Calculated properties

Calculations on EtI adsorbed on bare TiN(100) (undissociated, 0.86 molecules/nm²) with rev-vdW-DF2 yield a shortest I_ads–Ti_surf bond distance of 3.07 Å. With LAK on r2SCAN geometries, we obtain for an In atom (bonded to 6 O; 3.30 Å from the defect) at an O vacancy holding one H (charge -1; as H on metal; the missing O was bonded to 2 In and 1 Zn; nearest metals Zn at 1.8 Å, In at 2.1 Å, In at 2.3 Å, In at 3.3 Å and In at 3.4 Å) in amorphous In-Ga-Zn-O (In:Ga:Zn = 2:1:3) (remark: such values missed their lab check, which had only other elements; a learned potential made the glass; metals trap two of the electrons, and in HSE06 such forms are almost never as stable as charge +1; includes a lasting rearrangement of the glass) a ¹¹⁵In NMR quadrupolar coupling parameter C_Q of -227 MHz. With r2SCAN+rVV10, we obtain for substitutional CH3 on the N site in a freestanding h-BN monolayer a preferred charge state when the Fermi level lies at the middle of the band gap of 0.00 e. Calculations on the gas-phase reaction [Ga(NHtBu)3]2 → 2 Ga(NHtBu)3 with r2SCAN-D4//PBE0-D3(BJ) (remark: not checked against measurements) yield a dissociation enthalpy ΔH at 298 K of 163.4 kJ mol⁻¹. Calculations on a recoiling O atom in HfO2 (monoclinic baddeleyite structure, axes a < b < c, β = 99°, bonded to 4 Hf, 192-atom cell at 0 K, kicked along [1 0.07 0.37], 61° from pointing at a bonded neighbour, on a line that passes 0.9 Å from the O atom 2.8 Å ahead, one trajectory after a recoil of 27.1 eV) with DFT-r2SCAN (remark: not checked against measurements) yield a maximum potential energy along the trajectory relative to the perfect crystal of 20.52 eV. Calculations on V_O near the a-Al2O3/a-In3GaZn2O8 interface (a-Al2O3 side, 0.4 Å from interface 1, site with 3 Al nearest neighbors, Fermi level at the valence band maximum of a-In3GaZn2O8, O2 molecule reference) with DFT-HSE06 (remark: one site in one model; not converged with the cell's size; a lower structure may be missing; not checked against measurements) yield a defect formation energy in charge state +2 of -1.85 eV. With DFT-r2SCAN, we obtain for O at an interstitial site in a-InGaZnO4 (charge -2, as an oxide ion, with O bonded to Ga at 1.86 Å, Ga at 1.92 Å, Zn at 1.94 Å, Zn at 2.50 Å) (remark: a learned potential made the glass) a highest harmonic vibrational frequency of the defect atoms (host fixed) of 660 cm⁻¹ and a Bader charge q_Bader of that O of -1.34 e. Calculations on the aqueous reaction in which the HO2⁻ anion oxidizes the germanium–silicon bond of the SiGe model cluster GeH(SiH3)(OH)-SiH3 (microsolvated by 3 additional H2O, c(etchant) = 1 mol/L, oxidation in multiple steps) with PBE0-D3(BJ)/SMD//B3LYP-D4 (remark: this method missed its lab check; the vibrations don't confirm a saddle) yield a Gibbs energy of activation Δ‡G for TS1 measured from the isolated reactants (formation of the Si-O bond, 25 °C) of 26.9 kJ mol⁻¹.